First-principles data

At the scalar-relativistic PBE0 level, a pair of neutral Ne and Ir atoms in vacuum (most stable electronic state found, E = 0 for the dissociated atoms) (remark: not checked against measurements; lacks spin-orbit coupling, which matters here) shows an interatomic potential at 0.9 Å of 133.0 eV, an interatomic potential at 1 Å of 83.62 eV, an interatomic potential at 1.1 Å of 52.39 eV, an interatomic potential at 1.2 Å of 32.68 eV, an interatomic potential at 1.3 Å of 20.43 eV and an interatomic potential at 1.4 Å of 12.94 eV.

At the r²SCAN + dilute-defect thermodynamics with r²SCAN vibrations level, interstitial Si in HfSi2 in Cmcm (in an open site, not as a dumbbell, lowest such form found) (remark: not checked against measurements) shows a log10 ceq (per lattice site) at 400 °C, stoichiometric composition of -24.5, a base-10 logarithm of the equilibrium number of defects per lattice site at 400 °C in off-stoichiometric material with 0.2 at.% excess hafnium of -27.4 and a base-10 logarithm of the equilibrium number of defects per lattice site at 400 °C in off-stoichiometric material with 0.2 at.% excess silicon of -23.0.

According to DFT (PBEsol), 6.9 N atoms per nm² between two CsCl-type NiAl(110) crystals (bottom-to-top order, close-packed directions parallel) (remark: the same calculation in r2SCAN missed its lab check; an idealized interface; a lower structure may exist) has a work of separation at the weakest cut of 2.85 J/m².

According to DFT (r2SCAN), TiN in Fm-3m ((110) equi-biaxial tensile straining with free Poisson relaxation perpendicular to the plane) (remark: run without spin, though a magnetic state lies lower at the highest stress; past the first instability in r2SCAN) has a through-thickness strain at 22% equibiaxial strain of -7.9 %, a through-thickness strain at 24% equibiaxial strain of -8.6 %, a through-thickness strain at 26% equibiaxial strain of -9.6 % and a through-thickness strain at 28% equibiaxial strain of -11.0 %.

According to DFT (r2SCAN), F-43m InP containing 6.1×10²⁰ cm⁻³ of S_P defects (3.12% of P sites) (neutral dopants in a periodic supercell, lattice constants fixed at the undoped r2SCAN+rVV10 values, without SOC) (remark: not checked against measurements) has a number of delocalised electrons contributed per dopant of 1.

At the transition-state theory on ωB97M-V//r²SCAN+rVV10 level, the reaction Cl* + PH2(tBu) → PH(tBu)* + HCl (PH2(tBu) = (tert-butyl)phosphine) on Cl-terminated Si(100)-(2×1), one Cl per surface dimer atom (1.18 nm² slab cell, gas phase at 10 Pa) (remark: r2SCAN+rVV10 missed its lab check on sticking probabilities; a higher saddle may lie on the way; the saddle may be that of another motion) shows a log10 of the net rate per site in s⁻¹ at 150 °C, for this reaction in the absence of competing ones of -12.8, a log10 of the net rate per site in s⁻¹ at 250 °C, for this reaction in the absence of competing ones of -10.6, a log10 of the net rate per site in s⁻¹ at 350 °C, for this reaction in the absence of competing ones of -9.1 and a log10 of the net rate per site in s⁻¹ at 450 °C, for this reaction in the absence of competing ones of -8.0.

According to transition-state theory on HSE06-D3(BJ)//r²SCAN+rVV10, the reaction C3H7Cl2Si* + H2O → C3H8Cl2OSi + H* at a full inhibitor layer of trichloro(propyl)silane (bound by Si(nPr)Cl3 + H* → SiC3H7Cl2* + HCl; 2.6 per nm²) on NH2/NH-terminated amorphous Si3N4 (4.3 NH2/nm², 4.3 NH/nm²) (1.16 nm² slab cell, gas phase at 10 Pa) (remark: r2SCAN+rVV10 missed its lab check on layers' densities and losses; a higher saddle may lie on the way; its edge-sharing tetrahedra may be unusually reactive; one patch of a glass that a learned potential made; the loss may only thin the layer; the slab has a lower form) has a log10 of the net rate per site in s⁻¹ at 150 °C, for this reaction in the absence of competing ones of -9.9, a log10 of the net rate per site in s⁻¹ at 250 °C, for this reaction in the absence of competing ones of -7.9, a log10 of the net rate per site in s⁻¹ at 350 °C, for this reaction in the absence of competing ones of -6.5 and a log10 of the net rate per site in s⁻¹ at 450 °C, for this reaction in the absence of competing ones of -5.5.

According to optB88-vdW//rev-vdW-DF2, the reaction Rh(CH2CHCH2)3* → Rh(CH2CHCH2)2(CH2CHCH)* + H* on Rh(111) (remark: the same calculation in rev-vdW-DF2 missed its lab check; it probably has a faster way to split) has an intrinsic activation energy of the surface step, from the adsorbed reactant of 0.73 eV and an Ea,app (from the gas-phase reactant) of -0.60 eV.